DFT results

When the (110) surface of Hf2RuRh (space group Fm-3m) (4.6 Å film) is calculated with HSE06, the calculated electronic band gap is 0.00 eV.
When a (112̄0)-oriented KZnSb surface (space group P6̄m2, hexagonal) (9.0 Å thin film) is calculated with HSE06, the calculated electronic band gap is 1.41 eV.